First-principles data

ZrCa<sub>6</sub>O<sub>8</sub> (Fm-3m) by SCAN (remark: doubtful: it includes the strain energy of another functional's geometry) => ΔE<sub>f</sub> -3.41 eV/atom